Computed values

| Compound | Symmetry | System | Method | Result |
|---|---|---|---|---|
| Fe1 Se1 | #67 | +1.5% biaxial strain in (001), no Poisson relaxation | rev-vdW-DF2 | density of states within about 0.4 eV of the Fermi energy 0.650 states/eV per atom; maximum atom-resolved spin moment 1.472 μ_B; elastic strain energy 2.828 meV/atom; average in-plane stress (tensile positive) 1.669 GPa |
| Ru2 Ta1 V1 | #123 | -1.5% (001) biaxial strain | r2SCAN | cell volume per atom 14.4 A^3/atom |